Relaxed structures from a DFT study of these cases:
- an O vacancy with added H near the interface of monoclinic HfO2(001) on amorphous SiO2
- an O vacancy near the interface of monoclinic HfO2(001) on amorphous SiO2

They can include metastable forms and reference structures, such as a clean host or a free molecule. Learned potentials proposed many of the starting structures, and made any amorphous part.

A periodic cell (HHf50O177Si39, charge +1), relaxed in r2SCAN:
267
Lattice="11.4649 0 0 0.1224 11.5557 0 0 0 26.6217" pbc="T T T"
O 10.492 1.853 0.109
O 0.534 4.095 0.058
O 2.898 8.659 0.116
O 7.945 8.846 0.114
O 3.451 11.336 0.094
O 1.19 6.746 0.235
O 6.152 4.172 0.313
O 2.786 2.311 0.513
O 9.65 5.315 0.543
O 0.599 9.326 0.532
O 7.46 0.27 0.623
Hf 5.69 11.415 0.656
O 5.477 7.021 0.759
Hf 3.566 6.795 0.958
Hf 10.003 9.032 0.979
Hf 0.784 2.256 1.22
Hf 7.761 4.514 1.246
Hf 9.131 0.805 1.4
Hf 4.722 3.2 1.374
Hf 0.137 5.6 1.586
Hf 2.414 10.121 1.557
Hf 6.829 8.014 1.678
O 1.196 0.336 1.785
O 8.312 2.709 1.815
O 3.621 4.917 1.768
O 5.85 9.75 1.889
O 10.64 7.376 2.019
O 5.476 1.47 2.361
O 10.137 10.713 2.415
O 0.916 3.795 2.547
O 7.756 6.19 2.473
O 3.294 8.375 2.586
O 10.819 1.772 2.748
O 8.619 8.694 2.733
O 6.305 4.047 2.842
O 1.678 6.292 2.84
O 3.856 10.989 2.794
O 3.54 2.87 3.227
O 10.332 5.141 3.245
O 8.147 0.581 3.291
O 1.249 9.761 3.283
O 5.888 7.602 3.501
Hf 0.221 0.027 3.654
Hf 7.158 2.319 3.684
Hf 2.632 4.641 3.694
Hf 9.502 6.993 3.714
Hf 4.84 9.374 3.748
Hf 3.989 1.08 4.019
Hf 1.779 7.958 4.128
Hf 8.678 10.326 4.095
Hf 10.864 3.38 4.151
Hf 6.328 5.717 4.174
O 1.946 0.813 4.421
O 8.859 3.077 4.513
O 4.33 5.409 4.497
O 6.663 10.054 4.461
O 11.232 7.581 4.583
O 5.873 1.347 5.034
O 1.312 3.671 5.104
O 8.225 5.957 5.129
O 10.557 10.576 5.064
O 3.652 8.278 5.173
O 11.155 1.498 5.352
O 6.613 3.819 5.43
O 2.074 6.117 5.425
O 8.953 8.415 5.392
O 4.379 10.753 5.359
O 3.606 2.091 5.906
O 1.367 9.016 5.925
O 8.29 11.32 5.935
O 10.503 4.42 5.97
O 5.962 6.642 6.058
Hf 1.605 1.764 6.274
Hf 10.858 8.665 6.338
Hf 6.292 10.986 6.288
Hf 8.493 4.09 6.361
Hf 3.938 6.401 6.374
Hf 9.908 0.445 6.708
Hf 5.325 2.777 6.714
Hf 3.102 9.693 6.742
Hf 0.78 5.113 6.768
Hf 7.705 7.374 6.79
O 8.947 2.25 7.115
O 6.725 9.158 7.127
O 2.143 11.484 7.064
O 4.404 4.583 7.166
O 11.346 6.92 7.258
O 6.211 1.08 7.646
O 1.666 3.4 7.705
O 10.886 10.307 7.678
O 8.578 5.692 7.78
O 3.997 8.003 7.785
O 4.784 10.551 7.938
O 0.113 1.322 7.967
O 2.454 5.964 8.045
O 7.039 3.648 8.092
O 9.351 8.228 8.067
O 8.832 0.117 8.532
O 4.274 2.461 8.544
O 1.993 9.346 8.527
O 11.173 4.778 8.605
O 6.645 7.056 8.699
Hf 7.943 1.902 8.918
Hf 1.069 11.144 8.901
Hf 3.357 4.266 8.966
Hf 5.664 8.845 8.951
Hf 10.265 6.582 9.072
Hf 4.717 0.622 9.239
Hf 0.229 2.957 9.312
Hf 2.507 7.596 9.449
Hf 9.387 9.86 9.376
Hf 7.117 5.262 9.465
O 2.694 0.306 9.677
O 9.679 2.545 9.775
O 7.376 9.577 9.761
O 5.116 4.877 9.928
O 0.531 7.178 10.003
O 6.574 0.898 10.211
O 2.082 3.229 10.298
O 11.225 10.236 10.277
O 8.971 5.541 10.396
O 4.431 7.767 10.404
O 5.086 10.273 10.532
O 0.441 1.135 10.631
O 2.839 5.679 10.615
O 7.407 3.361 10.768
O 9.736 8.065 10.803
O 4.332 1.622 11.069
O 11.332 4.025 11.147
O 2.108 8.886 11.115
O 8.929 11.028 11.121
Hf 2.351 1.29 11.475
Hf 9.382 3.747 11.497
O 6.717 6.194 11.524
Hf 4.723 6.018 11.613
Hf 7.026 10.515 11.612
Hf 10.471 0.188 11.844
Hf 6.083 2.209 11.788
Hf 0.169 8.33 11.76
Hf 1.605 4.67 12.021
Hf 3.794 9.568 11.962
Hf 8.395 7.094 12.399
O 7.535 8.843 12.416
O 2.811 11.199 12.431
O 9.427 2.059 12.63
O 5.124 3.82 12.649
O 1.479 6.91 12.624
O 7.155 0.901 12.839
O 2.553 2.943 12.837
O 11.422 10.183 12.788
O 4.011 7.786 13.008
O 5.43 10.598 13.037
O 9.264 4.936 13.099
O 3.348 5.427 13.208
O 10.467 7.086 13.181
O 0.471 0.853 13.358
Si 3.995 3.094 13.61
O 0.417 4.763 13.586
Si 2.77 6.9 13.615
Si 8.635 0.977 13.745
O 4.638 1.548 13.671
Si 10.538 5.571 13.94
H 0.478 1.602 13.969
O 1.692 9.443 14.206
Si 0.746 10.868 14.237
Si 5.01 0.032 14.29
O 7.993 6.871 14.344
O 3.81 3.571 15.092
O 4.033 10.789 15.123
O 8.182 1.783 15.163
O 2.436 7.189 15.168
O 10.895 10.694 15.198
O 6.177 0.269 15.349
O 1.562 0.148 15.377
O 10.404 5.326 15.531
Si 1.665 8.56 15.591
O 9.001 8.891 15.641
Si 8.146 7.513 15.807
O 0.113 8.314 15.928
Si 10.424 9.463 16.108
Si 6.923 1.446 16.169
Si 2.86 10.988 16.212
O 5.971 2.766 16.379
O 6.691 7.803 16.411
Si 4.575 3.603 16.513
O 2.389 9.495 16.7
O 4.747 5.173 16.827
O 8.861 6.633 16.995
Si 10.17 5.693 17.098
O 3.278 0.315 17.437
O 3.509 2.958 17.524
O 7.221 0.806 17.633
O 10.35 9.931 17.627
O 11.471 6.469 17.657
O 4.501 7.738 17.658
Si 6.02 8.334 17.768
O 6.293 9.921 17.787
Si 4.131 6.178 17.951
O 2.543 6.007 18.102
O 9.984 4.48 18.195
Si 3.004 1.652 18.314
O 1.431 1.72 18.643
Si 7.032 11.094 18.634
Si 1.118 6.274 18.805
Si 10.063 10.458 19.11
O 6.593 7.742 19.18
O 10.757 0.27 19.341
O 4.89 5.727 19.304
O 8.459 10.655 19.282
O 3.9 1.621 19.635
Si 10.674 4.248 19.685
O 0.642 5.015 19.7
O 1.201 7.608 19.688
Si 0.354 1.383 19.814
O 5.968 11.393 19.812
O 10.938 2.707 20.049
Si 6.1 6.478 20.064
O 10.675 9.355 20.13
O 7.347 5.491 20.297
O 1.81 10.004 20.468
Si 4.794 0.74 20.637
Si 0.681 8.83 20.576
O 9.756 4.826 20.888
O 1.186 0.904 21.139
O 5.756 1.725 21.468
Si 8.292 5.003 21.517
O 5.474 6.861 21.519
O 3.809 11.461 21.516
Si 2.204 11.154 21.557
O 5.186 4.217 21.972
O 7.701 3.578 22.085
O 0.572 8.391 22.132
Si 6.198 3 22.328
Si 5.028 5.718 22.576
O 8.287 6.156 22.686
O 1.728 10.575 23.019
O 3.539 5.857 23.126
Si 0.767 9.307 23.443
O 6.037 2.472 23.863
O 6 5.813 23.869
Si 7.396 6.583 23.989
O 10.803 9.805 23.991
O 10.13 0.701 24.335
O 7.127 8.152 24.255
O 11.232 2.994 24.419
O 1.713 4.68 24.37
O 8.294 10.402 24.501
O 3.521 1.437 24.583
Si 3.221 5.183 24.571
O 1.366 8.395 24.631
O 10.718 5.516 24.766
Si 9.819 10.765 24.812
Si 4.804 2.434 24.884
O 4.143 3.896 24.948
Si 0.333 4.366 25.066
Si 11.088 1.62 25.207
O 8.15 6.019 25.318
Si 7.283 9.402 25.287
O 1.123 1.08 25.682
O 3.453 6.223 25.73
O 5.952 10.194 25.711
Si 9.69 6.223 25.784
Si 2.758 1.104 25.975
O 10.146 7.732 26.021
Si 1.398 8.227 26.223
O 5.224 1.834 26.356
O 9.977 10.78 26.436

A periodic cell (HHf50O177Si39, charge -1), relaxed in r2SCAN:
267
Lattice="11.4649 0 0 0.1224 11.5557 0 0 0 26.6217" pbc="T T T"
O 10.49 1.843 0.106
O 0.528 4.093 0.058
O 2.874 8.657 0.104
O 7.927 8.846 0.117
O 3.444 11.33 0.092
O 1.164 6.744 0.208
O 6.135 4.178 0.298
O 2.765 2.305 0.508
O 9.636 5.306 0.537
O 0.577 9.32 0.524
O 7.446 0.258 0.623
Hf 5.669 11.416 0.694
O 5.442 7.021 0.766
Hf 3.531 6.791 0.967
Hf 9.982 9.029 0.987
Hf 0.77 2.244 1.234
Hf 7.741 4.505 1.243
Hf 9.112 0.801 1.412
Hf 4.714 3.205 1.393
Hf 0.122 5.596 1.596
Hf 2.396 10.111 1.565
O 3.592 4.906 1.748
Hf 6.807 8.002 1.69
O 1.181 0.328 1.781
O 8.294 2.699 1.798
O 5.834 9.741 1.887
O 10.617 7.366 2.003
O 5.458 1.454 2.357
O 10.117 10.7 2.4
O 0.899 3.783 2.55
O 7.733 6.177 2.463
O 3.276 8.364 2.575
O 10.8 1.757 2.746
O 8.6 8.682 2.727
O 6.277 4.031 2.817
O 1.667 6.285 2.824
O 3.843 10.978 2.786
O 3.531 2.866 3.234
O 10.322 5.133 3.241
O 8.132 0.575 3.289
O 1.234 9.751 3.28
O 5.877 7.597 3.504
Hf 0.198 0.017 3.671
Hf 7.126 2.309 3.694
Hf 2.601 4.63 3.714
Hf 9.479 6.985 3.724
Hf 4.818 9.365 3.764
Hf 3.954 1.067 4.042
Hf 1.758 7.945 4.147
Hf 8.649 10.315 4.111
Hf 10.845 3.366 4.171
Hf 6.301 5.699 4.183
O 1.919 0.797 4.417
O 8.837 3.062 4.492
O 4.303 5.408 4.47
O 6.635 10.052 4.451
O 11.211 7.573 4.566
O 5.848 1.331 5.028
O 1.297 3.651 5.107
O 8.206 5.943 5.116
O 10.534 10.567 5.054
O 3.631 8.267 5.166
O 11.135 1.484 5.348
O 6.581 3.794 5.378
O 2.047 6.093 5.42
O 8.933 8.401 5.376
O 4.353 10.742 5.356
O 3.574 2.053 5.91
O 1.342 8.985 5.929
O 8.261 11.298 5.934
O 10.48 4.386 5.971
O 5.938 6.593 6.056
Hf 1.571 1.743 6.313
Hf 6.257 10.969 6.312
Hf 8.457 4.065 6.356
Hf 3.907 6.369 6.392
Hf 10.83 8.627 6.362
Hf 9.885 0.426 6.729
Hf 5.299 2.762 6.723
Hf 0.755 5.072 6.808
Hf 7.682 7.354 6.804
Hf 3.079 9.673 6.769
O 8.931 2.235 7.103
O 4.339 4.541 7.135
O 6.681 9.125 7.088
O 2.114 11.461 7.063
O 11.301 6.866 7.234
O 6.181 1.058 7.643
O 1.633 3.354 7.72
O 10.864 10.278 7.663
O 8.558 5.654 7.767
O 3.975 7.966 7.768
O 4.758 10.528 7.942
O 0.072 1.294 7.972
O 6.99 3.636 7.982
O 2.426 5.925 8.047
O 9.33 8.196 8.036
O 8.81 0.095 8.521
O 4.256 2.442 8.544
O 1.98 9.315 8.524
O 11.15 4.725 8.634
O 6.642 7.038 8.679
Hf 7.883 1.886 8.904
Hf 1.041 11.125 8.932
Hf 3.301 4.219 8.991
Hf 5.64 8.811 8.951
Hf 10.211 6.525 9.095
Hf 4.672 0.615 9.306
Hf 0.136 2.904 9.407
Hf 7.091 5.21 9.449
Hf 9.37 9.841 9.377
Hf 2.466 7.567 9.474
O 2.667 0.259 9.693
O 7.367 9.536 9.705
O 9.603 2.499 9.816
O 5.068 4.902 9.858
O 0.509 7.112 9.935
O 6.564 0.851 10.218
O 2.023 3.178 10.316
O 11.235 10.135 10.251
O 8.939 5.435 10.401
O 4.411 7.734 10.389
O 7.302 3.309 10.521
O 5.103 10.235 10.517
O 0.406 1.015 10.602
O 2.801 5.613 10.647
O 9.675 7.946 10.738
O 4.296 1.598 11.095
O 2.094 8.851 11.116
O 8.933 10.947 11.11
O 11.25 3.874 11.275
Hf 2.277 1.219 11.55
O 6.691 6.107 11.517
Hf 9.174 3.57 11.627
Hf 4.693 5.92 11.634
Hf 7.03 10.44 11.602
Hf 0.094 8.281 11.742
Hf 6.158 2.175 11.82
Hf 3.826 9.491 11.917
Hf 10.518 0.008 11.954
Hf 1.54 4.592 12.048
Hf 8.407 7.008 12.356
O 7.503 8.734 12.361
O 2.963 11.154 12.397
O 5.019 3.836 12.511
O 1.452 6.912 12.614
O 7.176 0.633 12.787
O 11.012 9.826 12.782
O 2.532 2.891 12.867
O 7.711 2.934 12.989
O 4.014 7.724 12.991
O 9.325 4.936 13.079
O 5.429 10.481 13.088
O 0.599 0.702 13.235
O 10.463 7.06 13.174
O 3.288 5.406 13.272
Si 8.524 1.474 13.48
Si 4.003 3.072 13.55
H 9.3 0.051 13.587
O 4.753 1.561 13.634
Si 2.729 6.9 13.598
O 0.467 4.787 13.672
Si 10.559 5.567 13.931
Si 5.065 0.022 14.257
O 8.054 6.901 14.349
O 1.643 9.844 14.301
Si 0.872 11.31 14.529
O 3.906 3.535 15.052
O 2.378 7.419 15.096
O 8.304 1.661 15.156
O 4.026 10.952 15.165
O 6.217 0.24 15.345
O 10.921 11.005 15.276
O 10.365 5.342 15.531
O 9.006 9.082 15.49
Si 1.642 8.794 15.551
O 1.655 0.471 15.697
Si 8.241 7.655 15.74
O 0.095 8.545 15.922
Si 10.393 9.683 16.036
Si 7.016 1.408 16.114
O 6.087 2.758 16.338
Si 2.958 11.117 16.345
Si 4.69 3.586 16.449
O 6.792 7.875 16.407
O 2.415 9.618 16.733
O 4.826 5.169 16.767
O 9.044 6.901 16.972
Si 10.245 5.827 17.061
O 3.644 2.961 17.504
O 0.175 6.5 17.537
O 3.449 0.31 17.633
O 7.285 0.81 17.614
O 10.204 10.069 17.579
O 4.602 7.726 17.654
Si 6.115 8.343 17.776
Si 4.235 6.158 17.912
O 6.363 9.928 17.858
O 2.654 6.005 18.129
O 9.994 4.68 18.229
Si 3.122 1.721 18.372
O 1.535 1.788 18.653
Si 7.071 11.15 18.654
Si 1.21 6.34 18.754
Si 10.071 10.56 19.087
O 6.677 7.72 19.186
O 10.813 0.351 19.302
O 5.006 5.675 19.251
O 8.483 10.768 19.383
O 1.27 7.699 19.612
O 3.958 1.794 19.739
Si 10.713 4.361 19.679
O 0.672 5.141 19.702
Si 0.41 1.466 19.778
O 5.963 11.48 19.788
O 11 2.804 19.97
Si 6.165 6.454 20.051
O 10.73 9.429 20.052
O 7.409 5.477 20.329
O 1.85 10.082 20.444
Si 0.728 8.901 20.517
Si 4.832 0.816 20.668
O 9.816 4.851 20.944
O 1.199 0.975 21.132
O 5.845 1.711 21.542
O 5.481 6.836 21.484
Si 2.218 11.223 21.549
O 3.825 11.53 21.52
Si 8.346 5.021 21.563
O 5.222 4.202 21.976
O 0.601 8.447 22.073
O 7.752 3.606 22.154
Si 6.249 3.013 22.382
Si 5.037 5.707 22.559
O 8.311 6.195 22.709
O 1.725 10.62 22.999
O 3.546 5.844 23.105
Si 0.765 9.341 23.41
O 6.06 2.506 23.918
O 6.005 5.823 23.852
O 10.787 9.823 23.936
Si 7.392 6.604 24.002
O 10.118 0.706 24.331
O 7.102 8.166 24.264
O 11.244 2.987 24.42
O 1.697 4.707 24.36
O 8.282 10.401 24.493
O 3.527 1.442 24.589
Si 3.211 5.197 24.564
O 1.347 8.428 24.609
O 10.694 5.5 24.763
Si 9.809 10.763 24.799
Si 4.801 2.448 24.909
O 4.123 3.904 24.934
Si 0.327 4.367 25.071
Si 11.088 1.611 25.209
O 8.132 6.026 25.328
Si 7.266 9.418 25.302
O 1.12 1.054 25.659
O 3.444 6.245 25.712
O 5.937 10.213 25.714
Si 9.678 6.221 25.789
Si 2.751 1.097 25.977
O 10.129 7.734 26.003
Si 1.375 8.23 26.207
O 5.208 1.843 26.376
O 9.973 10.766 26.416

A periodic cell (HHf50O177Si39, charge +3), relaxed in r2SCAN:
267
Lattice="11.4649 0 0 0.1224 11.5557 0 0 0 26.6217" pbc="T T T"
O 0.524 4.08 0.04
O 10.476 1.845 0.095
O 2.89 8.638 0.076
O 7.947 8.851 0.111
O 3.439 11.323 0.082
O 1.182 6.733 0.212
O 6.151 4.153 0.323
O 2.784 2.299 0.503
O 9.652 5.3 0.542
O 0.599 9.313 0.494
O 7.449 0.282 0.603
Hf 5.683 11.408 0.641
O 5.491 7.021 0.724
Hf 3.582 6.787 0.915
Hf 10.01 9.018 0.954
Hf 0.778 2.245 1.193
Hf 7.768 4.502 1.241
Hf 9.127 0.789 1.374
Hf 4.714 3.182 1.351
Hf 2.411 10.102 1.519
Hf 0.14 5.587 1.559
Hf 6.842 8.001 1.658
O 1.191 0.318 1.767
O 8.323 2.701 1.836
O 3.636 4.917 1.768
O 5.875 9.742 1.894
O 10.652 7.365 2.017
O 5.481 1.468 2.364
O 10.14 10.704 2.404
O 0.922 3.785 2.532
O 7.764 6.179 2.472
O 3.3 8.367 2.562
O 10.823 1.762 2.736
O 8.629 8.678 2.729
O 1.675 6.278 2.835
O 3.861 10.977 2.771
O 6.325 4.037 2.862
O 3.535 2.853 3.209
O 10.32 5.115 3.23
O 8.134 0.555 3.269
O 1.249 9.739 3.26
O 5.884 7.577 3.481
Hf 0.227 0.009 3.619
Hf 7.174 2.3 3.674
Hf 2.646 4.628 3.662
Hf 9.513 6.974 3.693
Hf 4.852 9.359 3.715
Hf 4.002 1.067 3.99
Hf 10.868 3.366 4.125
Hf 1.788 7.944 4.093
Hf 8.691 10.314 4.068
Hf 6.342 5.706 4.162
O 1.957 0.804 4.401
O 4.345 5.378 4.509
O 6.681 10.019 4.476
O 8.873 3.018 4.567
O 11.247 7.552 4.584
O 5.883 1.328 5.045
O 10.562 10.553 5.046
O 1.313 3.651 5.093
O 8.235 5.936 5.138
O 3.663 8.252 5.158
O 11.162 1.475 5.335
O 4.394 10.733 5.34
O 2.084 6.096 5.426
O 8.966 8.398 5.393
O 6.638 3.806 5.473
O 3.622 2.098 5.888
O 1.385 9.008 5.905
O 8.303 11.357 5.914
O 10.516 4.429 5.954
O 5.973 6.653 6.051
Hf 1.62 1.764 6.222
Hf 3.955 6.381 6.349
Hf 10.88 8.655 6.304
Hf 6.314 10.979 6.26
Hf 8.523 4.074 6.372
Hf 9.927 0.432 6.682
Hf 5.336 2.759 6.705
Hf 0.794 5.097 6.74
Hf 3.13 9.668 6.698
Hf 7.718 7.36 6.767
O 2.176 11.472 7.024
O 6.765 9.157 7.147
O 9.055 2.279 7.246
O 4.444 4.581 7.186
O 11.371 6.906 7.276
O 10.899 10.306 7.634
O 6.264 1.078 7.682
O 1.682 3.402 7.7
O 8.589 5.697 7.799
O 4.02 7.991 7.783
O 0.138 1.322 7.931
O 4.811 10.549 7.915
O 2.467 5.952 8.058
O 9.374 8.216 8.067
O 7.086 3.624 8.166
O 8.803 0.066 8.525
O 4.285 2.442 8.53
O 2.01 9.32 8.506
O 11.127 4.727 8.6
O 6.643 7.038 8.706
Hf 1.145 11.146 8.813
Hf 5.662 8.827 8.917
Hf 7.974 1.856 8.952
Hf 3.388 4.259 8.954
Hf 10.29 6.565 9.041
Hf 4.761 0.607 9.218
Hf 0.267 2.936 9.276
Hf 9.385 9.826 9.338
Hf 2.514 7.581 9.435
Hf 7.124 5.263 9.472
O 2.772 0.265 9.656
O 7.396 9.529 9.785
O 5.144 4.853 9.968
O 0.535 7.167 10.019
O 9.725 2.228 10.09
O 11.189 10.36 10.165
O 6.594 0.877 10.303
O 2.077 3.242 10.276
O 9.018 5.473 10.42
O 4.425 7.768 10.427
O 0.591 1.121 10.488
O 5.102 10.251 10.512
O 2.872 5.666 10.63
O 9.749 8.08 10.819
O 7.443 3.343 10.85
O 4.346 1.693 11.022
O 11.33 3.987 11.138
O 2.092 8.897 11.114
O 8.918 11.074 11.226
Hf 2.413 1.286 11.444
Hf 9.397 3.788 11.507
O 6.738 6.212 11.545
Hf 10.554 0.299 11.55
Hf 4.728 6.018 11.632
Hf 7.034 10.473 11.557
Hf 6.041 2.243 11.806
Hf 0.178 8.297 11.781
Hf 3.793 9.548 11.936
Hf 1.599 4.67 12.006
Hf 8.388 7.126 12.444
O 2.854 11.198 12.4
O 7.538 8.86 12.473
O 1.47 6.86 12.583
O 11.33 10.263 12.606
O 5.132 3.882 12.666
O 2.565 2.958 12.808
O 7.235 1.088 13.033
O 9.621 1.969 12.997
O 5.496 10.716 13.001
O 3.952 7.807 13.058
O 0.494 0.871 13.164
O 9.251 4.823 13.196
O 10.46 7.021 13.17
O 3.334 5.422 13.257
O 4.682 1.628 13.622
Si 3.973 3.173 13.62
O 0.409 4.721 13.584
Si 2.716 6.891 13.638
H 0.465 1.634 13.761
Si 8.435 1.56 13.954
Si 10.542 5.53 13.979
O 1.447 9.407 14.092
Si 0.577 10.881 14.079
Si 4.98 0.1 14.262
O 8.052 6.929 14.387
O 10.566 10.851 14.876
O 3.905 10.892 14.972
O 3.747 3.515 15.13
O 2.219 7.208 15.143
O 1.339 0.077 15.296
O 6.105 0.327 15.391
O 8.167 1.81 15.486
Si 1.49 8.611 15.542
O 10.435 5.363 15.573
O 8.82 9.078 15.711
Si 8.13 7.601 15.852
O 11.399 8.579 15.956
Si 10.244 9.738 16.04
Si 2.735 11.027 16.085
Si 6.747 1.424 16.383
O 6.65 7.763 16.437
O 5.872 2.773 16.485
Si 4.466 3.62 16.575
O 2.356 9.514 16.567
O 4.694 5.189 16.8
O 8.943 6.785 17.006
Si 10.223 5.81 17.131
O 3.166 0.401 17.253
O 10.281 10.451 17.464
O 3.406 3.002 17.601
O 0.081 6.588 17.636
O 4.46 7.742 17.68
O 7.069 0.784 17.804
Si 5.981 8.317 17.794
O 6.245 9.907 17.808
Si 4.122 6.176 17.969
O 2.548 5.964 18.113
O 10.009 4.617 18.234
Si 2.941 1.621 18.302
O 1.39 1.634 18.701
Si 1.161 6.357 18.822
Si 6.973 11.002 18.761
Si 10.05 10.564 19.064
O 6.578 7.741 19.195
O 4.92 5.7 19.285
O 8.441 10.587 19.3
O 3.937 1.442 19.528
O 10.654 0.351 19.556
Si 10.684 4.355 19.729
O 1.365 7.705 19.661
O 0.624 5.161 19.757
O 10.753 9.322 19.827
Si 0.323 1.439 19.916
O 5.948 11.224 19.979
O 10.979 2.814 20.051
Si 6.101 6.468 20.078
O 7.355 5.498 20.313
Si 0.716 8.911 20.493
O 1.783 10.142 20.466
Si 4.78 0.692 20.673
O 9.757 4.875 20.94
O 1.165 1.006 21.246
O 5.75 1.758 21.382
Si 8.283 5.012 21.549
O 5.451 6.858 21.517
Si 2.168 11.232 21.623
O 3.773 11.536 21.613
O 5.184 4.222 21.964
O 0.494 8.484 22.042
O 7.698 3.576 22.088
Si 6.191 2.997 22.301
Si 5.009 5.715 22.575
O 8.262 6.155 22.72
O 3.513 5.838 23.108
O 1.681 10.592 23.051
Si 0.718 9.308 23.414
O 6.01 2.426 23.82
O 5.964 5.815 23.883
Si 7.364 6.574 24.016
O 10.755 9.772 23.992
O 10.123 0.683 24.319
O 7.109 8.144 24.269
O 11.208 2.981 24.4
O 1.696 4.655 24.353
Si 3.205 5.152 24.546
O 8.261 10.414 24.502
O 3.503 1.413 24.566
O 1.329 8.363 24.58
O 10.694 5.5 24.754
Si 9.791 10.758 24.802
Si 4.79 2.406 24.854
O 4.135 3.871 24.927
Si 0.313 4.35 25.044
Si 11.073 1.609 25.19
O 8.119 6.007 25.349
Si 7.268 9.399 25.285
O 1.109 1.084 25.684
O 3.444 6.188 25.711
O 5.931 10.176 25.72
Si 9.672 6.203 25.778
Si 2.747 1.091 25.961
O 10.134 7.71 26.02
Si 1.388 8.207 26.176
O 5.213 1.818 26.336
O 9.961 10.775 26.43
